missing oxygen atom in amorphous In-Nb oxide with an In-to-Nb atomic ratio of 5:1 by HISS (remark: a learned potential made the glass; not checked against measurements; single trapped electrons weren't searched, and may be lower in hybrids; at some sites another trap is over 1 eV lower) => site-to-site standard deviation of the ε(+2/0) charge-transition level, both charge states at the same site 0.33 eV